Calculated properties

Crystal; Space group; Case; Method; Result
Nb₂CN(112̄0) slab; P6₃/mmc, No. 194; 4.7 Å film; PBEsol; DOS within ~0.2 eV of E_F 0.568 states/eV per atom
MnV2S6; C2/m; -; rVV10; "DOS within ~0.2 eV of E_F 0.392 states/eV per atom; electron spin polarization in an energy window around E_F -41.86 %; maximum local spin moment 1.773 μ_B"
Zr₆PdIn(100) slab; I4/mmm, No. 139; 8.8 Å film; HSE12s; DOS within ~0.2 eV of E_F 0.888 states/eV per atom
Ti₅Cu(100) slab; Cmmm, No. 65; 8.0 Å film; optB88-vdW; DOS within ~0.2 eV of E_F 1.531 states/eV per atom
TaCo₈(110) slab; I4/mmm, No. 139; 10.6 Å film; r2SCAN; "DOS within ~0.2 eV of E_F 0.675 states/eV per atom; electron spin polarization in an energy window around E_F -39.15 %; maximum local spin moment 1.831 μ_B"
Ba₃Mg₂; P4/mmm, No. 123; -; PBEsol; DOS within ~0.2 eV of E_F 1.102 states/eV per atom
ZrRuIn; -; slab model of the (010) surface, about 12 Å thick ({001} on the underlying tetragonal axes), with Cd for the outermost In; r2SCAN; DOS within ~0.2 eV of E_F 0.744 states/eV per atom
Sc₂HfRu₃(101) slab; P4/mmm, No. 123; 6.0 Å film; HSE06; DOS within ~0.2 eV of E_F 0.247 states/eV per atom
Sc4RuAg3; P4/mmm; (110) surface, 4.6 Å film; r2SCAN; DOS within ~0.2 eV of E_F 0.859 states/eV per atom
RuRh₂Pt(100) slab; I4̄m2, No. 119; 3.8 Å film; r2SCAN; DOS within ~0.2 eV of E_F 1.814 states/eV per atom
W₂IrRh; -; slab model of the (110) surface, about 8 Å thick; PBEsol; DOS within ~0.2 eV of E_F 0.967 states/eV per atom
Pd₄Au(001) slab; Immm, No. 71; 6.9 Å film; optPBE-vdW; DOS within ~0.2 eV of E_F 2.013 states/eV per atom